Calculated properties

[r2SCAN+rVV10] PtSi(011) [Pnma] on top of Al(100) [Fm-3m]: W_sep = 2.07 J/m^2, minimum interfacial distance = 2.39 Å, contact potential difference Φ(PtSi) − Φ(Al) = 0.70 eV
[r2SCAN+rVV10] CoPt(001) [P4/mmm] on top of Pt(100) [Fm-3m]: W_sep = 5.81 J/m^2, minimum interfacial distance = 2.61 Å, contact potential difference Φ(CoPt) − Φ(Pt) = -1.46 eV
[r2SCAN+rVV10] interface between Ni(111) and β-gallia-structured Ga2O3(100) (remark: this method failed a lab check: a work of adhesion's change between two substrates): W_sep = 1.20 J/m^2, effective work of adhesion min(W_sep, 2γ_metal) = 1.20 J/m^2, equilibrium contact angle = 121 deg
[r2SCAN+rVV10] interface between AgMg(110) and IrO2(100) (remark: this method failed its lab check): W_sep = 3.43 J/m^2, effective work of adhesion min(W_sep, 2γ_metal) = 2.18 J/m^2, equilibrium contact angle = 0 deg
[r2SCAN+rVV10] Zr3O(10-11) [R-3c] on top of Zr2Si(211) [I4/mcm]: W_sep = 3.05 J/m^2, minimum interfacial distance = 2.08 Å, contact potential difference Φ(Zr3O) − Φ(Zr2Si) = -0.34 eV
[r2SCAN+rVV10] ZnTe(110) [F-43m] on top of CsCl(110) [Pm-3m]: W_sep = 0.21 J/m^2, minimum interfacial distance = 3.91 Å, dipole-induced potential shift at the interface = 0.26 eV
[r2SCAN+rVV10] Ba3As2O8(01-12) [R-3m] on top of MoO3(100) [Pnma]: W_sep = 0.31 J/m^2, minimum interfacial distance = 2.61 Å, dipole-induced potential shift at the interface = -0.95 eV
[r2SCAN+rVV10] Zn2SnO4(101) [Imma] [spinel (111)] on top of MgCN2(01-12) [R-3m]: W_sep = 1.14 J/m^2, minimum interfacial distance = 1.96 Å, dipole-induced potential shift at the interface = -0.17 eV
[r2SCAN+rVV10] Ge(110) [Fd-3m] on top of CuBr(110) [F-43m]: W_sep = 1.00 J/m^2, minimum distance across the interface = 2.28 Å, dipole-induced energy shift at the interface = 0.02 eV
[r2SCAN+rVV10] MoTe2(0001) [P63/mmc] on top of AlSb(110) [F-43m]: W_sep = 0.23 J/m^2, minimum interfacial distance = 3.78 Å, dipole-induced potential shift at the interface = 0.02 eV
[r2SCAN+rVV10] Pm-3m HoRh(110) on P-43m Cu3TaSe4(110) (remark: this method failed a lab check: work of separation): W_sep = 1.51 J/m^2
[r2SCAN+rVV10] Ru2Si(001) [Pnma] on top of ThO2(111) [Fm-3m] (remark: this method failed a lab check: work of separation): W_sep = 1.12 J/m^2
[r2SCAN+rVV10] Pnma Fe3C(010) on P21/c La2Si2O7(001) (remark: this method failed a lab check: work of separation): W_sep = 1.44 J/m^2
[r2SCAN+rVV10] Ti2O(10-10) [P-3m1] on top of FeSi2(201) [Cmce] (remark: this method failed a lab check: work of separation): W_sep = 4.77 J/m^2
[r2SCAN+rVV10] Ag3AsS4(110) [Pmn21] on top of ScAlCO(01-12) [R-3m]: W_sep = 1.38 J/m^2, minimum interfacial distance = 1.83 Å, dipole-induced potential shift at the interface = 1.43 eV
[r2SCAN+rVV10] interface between Ag(001) and O-terminated PdCoO2(0001): W_sep = 2.63 J/m^2, effective work of adhesion min(W_sep, 2γ_metal) = 2.59 J/m^2, equilibrium contact angle = 0 deg, interfacial distance = 2.01 Å
[r2SCAN+rVV10] HfIr3(100) [Pm-3m] on top of SrCuAs(10-10) [P63/mmc] (remark: this method failed a lab check: work of separation): W_sep = 2.35 J/m^2
[r2SCAN+rVV10] Pm-3m Sc3InN(110) on Pbca ZnAs(010) (remark: this method failed a lab check: work of separation): W_sep = 1.90 J/m^2
[r2SCAN+rVV10] Bi2Se3O10(110) [C2/c] on top of CaF2(111) [Fm-3m]: W_sep = 0.34 J/m^2, minimum interfacial distance = 2.18 Å, dipole-induced potential shift at the interface = 0.41 eV
[r2SCAN+rVV10] P4/nmm BaHCl(001) on Pnma LaBO3(101): W_sep = 0.42 J/m^2, minimum interfacial distance = 2.74 Å, dipole-induced potential shift at the interface = 0.75 eV
[r2SCAN+rVV10] Pt(111) [Fm-3m] on top of SbI3(0001) [R-3] (remark: this method failed a lab check: work of separation): W_sep = 0.80 J/m^2
[r2SCAN+rVV10] ZnSnP2(100) [I-42d] on top of Ga2AsP(001) [P-4m2] [zincblende (100)], lattice match 4: W_sep = 2.35 J/m^2, minimum distance across the interface = 2.35 Å, dipole-induced energy shift at the interface = -0.64 eV
[r2SCAN+rVV10] TaRu(101) [P4/mmm] on top of Bi2MoO6(110) [Pca21] (remark: this method failed a lab check: work of separation): W_sep = 2.67 J/m^2
[r2SCAN+rVV10] YSi2(10-11) [P6/mmm] on top of Fe3Al2Si4(001) [Cmcm]: W_sep = 3.00 J/m^2, minimum interfacial distance = 2.26 Å, contact potential difference Φ(YSi2) − Φ(Fe3Al2Si4) = 0.04 eV